First-principles data

When Sn on B's site in cubic BAs (F-43m) (in its lowest form at each charge) is calculated with r²SCAN (remark: not checked against measurements), the relaxation volume (charge +1, Fermi level at the valence band top) is 25.1 Å³, the relaxation volume (charge +1, Fermi level at the conduction band bottom) is 24.0 Å³, the slope of the formation energy with tensile biaxial strain in the (001) plane (charge +1, Fermi level at the valence band top) is -339 meV/% and the slope of the formation energy with tensile strain under uniaxial stress along [110] (charge +1, Fermi level at the valence band top) is -167 meV/%.
When a magnesium–vacancy defect pair (MgB–VN) in cubic boron nitride (F4̄3m) (charge 0, atom: N with 3 B at 1.50 Å and 1 Mg at 1.91 Å, 1.9 Å from the defect) is calculated with HSE06 ΔSCF on r2SCAN geometries (remark: such values missed their lab check), the core-level N 1s binding-energy shift (relative to the perfect crystal) is -1.59 eV.
When molybdenum at the titanium position (MoTi) in rutile (titanium dioxide) (charge 0, spin 1, about C2h symmetry, nucleus: O with 2 Ti at 1.89 to 1.95 Å and 1 Mo at 2.05 Å, 2.05 Å from the atom with the most spin, mean of 2 alike) is calculated with DD-PBE0 on HSE06 geometries (remark: the sign means little, as η is near 1), the quadrupole coupling eQVzz/h of ¹⁷O is 1.88 MHz.
We ran DD-r2SCAN on a beryllium–vacancy defect pair (BeGa–VO) in monoclinic gallium(III) oxide (in its lowest form at each charge) (remark: not checked against measurements) and found that its lowest principal value of the elastic dipole (positive if it expands the crystal) (charge -1, Fermi level at the valence band top) is -12.5 eV, its middle principal value of the elastic dipole (positive if it expands the crystal) (charge -1, Fermi level at the valence band top) is -2.8 eV and its highest principal value of the elastic dipole (positive if it expands the crystal) (charge -1, Fermi level at the valence band top) is 3.0 eV.
When a single Au adatom on Ta(110) under 1.5% of biaxial compression is calculated with transition-state theory on PBEsol with r2SCAN+rVV10's prefactor (remark: not checked against measurements), the rate per path of hopping in the easiest direction (25 °C) is 96000 s⁻¹, the rate per path of hopping in the easiest direction (100 °C) is 2.4e+06 s⁻¹, the rate per path of hopping in the easiest direction (250 °C) is 9.3e+07 s⁻¹ and the rate per path of hopping in the easiest direction (400 °C) is 7.1e+08 s⁻¹.
We ran RPBE//r2SCAN+rVV10 on the reaction Sn* + F* + Hdmae(g) → Sn(dmae)* + HF(g) (dmae = 2-dimethylaminoethoxide) at a top Sn atom (originally bonded to 5 O and 1 F) on fluorine-terminated rutile SnO₂(110) at 9.3 F nm⁻² (1.29 nm² cell) (remark: not checked against measurements; a ligand is more a radical than an anion; a state may be metastable; its electronic state is in doubt; sensitive to the slab's thickness) and found that its reaction energy of the ligand's uptake is -0.40 eV.
We ran rev-vdW-DF2 on the reaction SiHF2* → SiHF* + F* on Co/Si-terminated CoSi2(110) (remark: not checked against measurements) and found that its reaction energy (each species adsorbed separately) is 0.36 eV.
We ran r2SCAN ΔSCF on r2SCAN+rVV10 geometries on a C atom (bonded to H, 2 C and Zr; one of 5 alike) of intact adsorbed ZrCp(NMe2)3 on fluorinated (1̄11) face of monoclinic-phase HfO₂ carrying 18.3 fluorine atoms per square nanometer (coverage 0.76 per nm²) (remark: its lab check passed, but had no case like this; the surface is metastable, as it has a lower form; partly dissociated, with a bond stretched by over 18%; a bond of the surface opens) and found that its core-level C 1s binding energy (from the vacuum level of the adsorbate-free surface, calibrated to one measured line) is 291.11 eV.
When hafnium at the aluminum position (HfAl) in 2H-aluminum nitride (charge 0, spin 1/2, about Cs symmetry, nucleus: Al with 4 N at 1.90 to 1.92 Å, 2.98 Å from the atom with the most spin, mean of 2 alike) is calculated with r2SCAN on HSE06 geometries, the quadrupole coupling eQVzz/h of ²⁷Al is -1.77 MHz and the net spin on the atom (in its Voronoi cell) is 0.119 electrons.
We ran r²SCAN on the Si vacancy on Mo/Si-terminated C11b MoSi2(103) (ideal cut) (remark: not checked against measurements; may include the magnetism of the slab's underside; uses lower magnetic states in which it wasn't relaxed; this ideal face wouldn't be stable in equilibrium) and found that its Vineyard attempt frequency (along [010]) is 8.1 THz and its magnitude of the saddle's imaginary frequency (along [010]) is 2.8 THz.
When aqueous-phase acidic hydrolysis of the silicon–nitrogen bond by H₃O⁺ in silicon nitride modeled as the Si(NH₂)₂(OH)-NHSiH₃ cluster (4 further explicit waters, etchant at 1 mol/L, an alternative to the lowest path found, associative path) is calculated with PBE0-D3(BJ)/SMD//B3LYP-D4 (remark: this method missed its lab check; ωB97M-V's Si-N barriers are far below those from measured etch rates), the Gibbs energy barrier at 25 °C (largest rise from the reactants or any minimum reached first) is 60.0 kJ/mol.
When the gas-phase reaction of WOF₄ with SiH₃N(CH₃)₂ to give WO(N(CH₃)₂)F₃ and SiH₃F is calculated with ωB97M-V//ωB97X-D3(BJ) (remark: not checked against measurements), the reaction enthalpy at 298 K is -49.6 kJ/mol, the Gibbs energy of reaction at 100 °C and 1 bar is -48.2 kJ/mol, the Gibbs energy of reaction at 200 °C and 1 bar is -47.1 kJ/mol, the Gibbs energy of reaction at 300 °C and 1 bar is -45.9 kJ/mol and the Gibbs energy of reaction at 400 °C and 1 bar is -44.5 kJ/mol.